Computed values

With r²SCAN, we obtain for LiB (P63/mmc, hexagonal) an elastic constant (C11) of 108 GPa, an elastic constant (C12) of 38.2 GPa, an elastic constant (C13) of -26.9 GPa, an elastic constant (C33) of 576 GPa and an elastic constant (C44) of 3.4 GPa.

Calculations on GaTa4C2As (P-6m2, hexagonal) with r²SCAN yield a wavelength (dip in reflectance) of 520 nm and a reflectance (dip in reflectance) of 46 %.

Calculations on Ga4Ni2Ca3 (C2/m, monoclinic) with r²SCAN yield a states at the Fermi level per eV per atom of its element (Ca 3d) of 0.40, a states at the Fermi level per eV per atom of its element (Ni 3d) of 0.64, a states at the Fermi level per eV per atom of its element (Ga 4s) of 0.039 and a states at the Fermi level per eV per atom of its element (Ga 4p) of 0.49.

With r2SCAN+rVV10 shifted to the HSE06 gap, we obtain for C12H8N2NaO8P (P-1, triclinic) a refractive index at 589 nm (at 7° from a) of 1.51, a refractive index at 589 nm (nearly perpendicular to the ab plane) of 1.94 and a refractive index at 589 nm (at 21° from b) of 2.28.

Calculations on ZrCuTlS3 (Cmcm, orthorhombic) with HSE06 yield a calculated band gap of 1.55 eV.

With r²SCAN, we obtain for ErTb3Li4S8 (R-3m, rhombohedral) an electron density of states mass of 0.83 m_e, an effective density of conduction states at 300 K of 1.9e+19 per cm³, a distance to the next conduction band of 0.02 eV, a hole mass of 0.96 m_e, a hole density of states mass of 2.7 m_e and an effective density of valence states at 300 K of 1.1e+20 per cm³.

With r2SCAN+rVV10, we obtain for InTlCs2I4 (P2/m, monoclinic) an energy above hull of 58 meV/atom, a cohesive energy of 2.70 eV/atom, a density of 4.67 g/cm³ and a formation energy with spin-orbit coupling of -1.122 eV/atom.

Calculations on WLi2Si2O7 (P-1, triclinic) with HSE06 yield a calculated least direct gap of 2.00 eV.

Calculations on CeAg2LiCl8 (P2/m, monoclinic) with r2SCAN+rVV10 yield an energy above hull of 41 meV/atom, a cohesive energy of 3.44 eV/atom and a density of 3.65 g/cm³.

Calculations on P3-type VNaS2 with r2SCAN shifted to the HSE06 gap yield a refractive index at long wavelengths of 2.80, an electronic permittivity of 7.82, a refractive index at 589 nm of 2.77, a birefringence at long wavelengths of 0.893, a birefringence at 589 nm of 0.553 and an onset of direct absorption at 1 per μm of 1.68 eV.

Calculations on MgCl2·H2O (Pnma) with r2SCAN+rVV10 yield an electrons per atom (filled shells, O 2p) of 5.1, a band centre from the valence band top (filled shells, O 2p) of -3.69 eV, an electrons per atom (filled shells, H 1s) of 0.3, a band centre from the valence band top (filled shells, H 1s) of -6.58 eV, an electrons per atom (filled shells, Cl 3p) of 5.7 and a band centre from the valence band top (filled shells, Cl 3p) of -1.09 eV.

Calculations on GeTa2Te4 (P21/c, monoclinic) with r2SCAN+rVV10 yield a nearest neighbours (Ge–Ta) of 2.78 Å and a nearest neighbours (Ge–Te) of 2.80 Å.